| compound | symmetry | case | theory | remark | result |
|---|---|---|---|---|---|
| ordered Cs2Tl2Te2Se0.5S0.5 | P-1 | - | PET-OMAD-S (machine-learned potential) | doubtful: the cell and its end members may not have kept one structure | E_mix (ref. Cs2Tl2Te2S and Cs2Tl2Te2Se, both C2/m) 1.230 meV/atom |
| AuCu2Sn3 | P-3m1 | - | DFT-r2SCAN | - | a 4.213 Å; cell parameter along the c axis 15.59 Å |
| Ag2GeMgS4 | Pmn21 | Sn substitutional on Ge, site fraction 1/4 | DFT-HSE06 | - | calculated widest DOS gap near the Fermi level E_F 2.118 eV; calculated gap between the highest occupied and lowest unoccupied levels 2.118 eV |
| Ag2GaMg6 | P-3m1 | neutral Mg monovacancy (next to 3 Ag, 1 Ga and 10 Mg), 36-atom supercell, referenced to the pure elements | r²SCAN+SOC | doubtful: it includes the strain energy of another functional's geometry | E_form 0.45 eV |
| Ga2OY4 | I4/mmm | (100)-oriented surface, 4.5 Å thick | r²SCAN+D3(BJ) | doubtful: the cells may differ in a second way, such as a distortion that only some of them made, so their differences needn't come from the stated change | surface energy 1.21 J m-2 |
| As3Ga3In4Sb4 | P1 | Se substitutional on As (next to 4 In), site fraction 1/6 | DFT-r2SCAN | - | a 4.401 Å; cell length b 9.833 Å; cell parameter along the c axis 10.74 Å; mean distance between the dopant and its 4 nearest neighbours 2.761 Å; per-atom volume change ΔV/V_0 1.438 % |
| Al8Cr | I4/mmm | - | r²SCAN+rVV10 | - | calculated E_gap 0.00 eV |
| Li2Mo2O10U | P-1 | neutral O monovacancy (site 2 of 5), 30-atom supercell, referenced to the pure elements | MS0 | doubtful: it includes the strain energy of another functional's geometry | E_form 5.02 eV |
| B2La2N3Ni2Y | I4/mmm | S substitutional on N (next to 1 B), site fraction 1/15 | rMS-RPBEl | doubtful: it includes the strain energy of another functional's geometry | substitution energy E_sub 1.20 eV |
| PdPtZn4 | C2/m | (100)-oriented surface, 12.2 Å thick | DFT-HSE06 | doubtful | E_vac − E_F 3.79 eV |
| KTl | Cmce | neutral K monovacancy (next to 4 K and 6 Tl), supercell of 24 atoms, under thallium-rich conditions | DFT-HSE06 | doubtful: it includes the strain energy of another functional's geometry | E_form 0.69 eV |
| Heusler Rh2CuSn | Fm-3m | Ru substituting for Rh, 1 in 16 | r²SCAN+SOC | - | electronic DOS in a window of about ±0.4 eV centered on the Fermi energy 0.531 states/eV per atom |
| Mo2SeS3 | - | sheet | WC | doubtful | ionization potential (IP) 5.91 eV |
| Ca2LuO6Sb | R-3 | (11-20)-oriented surface, 5.7 Å thick | optPBE-vdW | doubtful: it includes the strain energy of another functional's geometry | surface energy 1.25 J m-2 |
| K2Li2S4Th | C2/m | (010)-oriented surface, 4.1 Å thick | DFT-r2SCAN | - | surface energy 0.50 J m-2 |
| ordered HfTaS1.5Se2.5 | Pm | - | DFT (LDA) | - | electronic DOS in a window of about ±0.4 eV centered on the Fermi energy 0.367 states/eV per atom |
| GeInLa6Pb | P-6 | - | DFT-r2SCAN | - | V/N 32.8 A^3/atom |
| RhS2Te | R-3m | (11-20)-oriented surface, 3.5 Å thick | r²SCAN+D3(BJ)-ATM+SOC | doubtful | electronic DOS in a window of about ±0.2 eV centered on the Fermi energy 0.512 states/eV per atom |
| As2CoRuSr | I-4m2 | neutral Sr monovacancy, 25-atom supercell, referenced to the pure elements | PET-OMat-S (machine-learned potential) | - | E_form 2.13 eV |
| F4MgO4V3 | Pm | neutral O monovacancy (site 1 of 4), 24-site supercell | DFT-PBEsol | - | R(589 nm) 11.29 %; index of refraction at 589 nm 1.597; k (589 nm) 0.676; index of refraction at 193 nm 1.938; k (193 nm) 0.791 |
| AsAu3Ba2Sn4 | P-4m2 | neutral Sn monovacancy (site 2 of 3), 30-site supercell | DFT-r2SCAN | - | average outward relaxation of the first-neighbor shell around the defect 0.134 Å; largest displacement magnitude among host-lattice atoms 0.156 Å |
| NiSi2Sr | R-3m | Sb substitutional on Si, site fraction 1/16 | DFT-r2SCAN | - | substitution energy E_sub 0.47 eV |
| LaMo11Ir4 | P1 | middle pair | DFT-HSE06 | doubtful: the cells may differ in a second way, such as a distortion that only some of them made, so their differences needn't come from the stated change | electronic DOS in a window of about ±0.4 eV centered on the Fermi energy 0.752 states/eV per atom |
| MgZrPd2 | - | (110) film, about 9 Å thick | DFT (LDA) | - | E_vac − E_F 3.81 eV |
| Ge2Hf2Pd | P4/mbm | - | r²SCAN+SOC | - | V/N 17.4 A^3/atom |
| ordered Hg0.5Zn0.5Se | Pna21 | (100)-oriented surface, 7.2 Å thick | DFT-HSE06 | - | surface energy 0.20 J m-2 |
| Ga2Hf6Ru | P-62m | neutral Hf monovacancy (14-fold site), 27-atom supercell, referenced to the pure elements | mBEEF | doubtful: it includes the strain energy of another functional's geometry | E_form 3.05 eV |
| AsF6NaRb2 | Fm-3m | Cd substitutional on Na, site fraction 1/4 | r²SCAN+rVV10 | - | calculated widest DOS gap near the Fermi level E_F 3.006 eV; calculated gap between the highest occupied and lowest unoccupied levels 0.000 eV |
| K3Ag3Sb2 | R-3m | - | DFT (LDA) | - | hole conductivity effective mass (directional harmonic mean) 0.387 m₀ |
| SSe3TaW | Cm | - | DFT-r2SCAN | - | electronic DOS in a window of about ±0.4 eV centered on the Fermi energy 0.321 states/eV per atom |
| ordered Mg0.75Zn0.25Cu2 | Cm | Pt substitutional on Cu (site 3 of 4), site fraction 1/24 | r²SCAN-L | doubtful: it includes the strain energy of another functional's geometry | substitution energy E_sub -1.04 eV |
| Pb5SnTe6 | P-3m1 | In substitutional on Pb (site 1 of 3), site fraction 1/15 | AM05 | - | calculated widest DOS gap near the Fermi level E_F 0.305 eV; calculated gap between the highest occupied and lowest unoccupied levels 0.000 eV |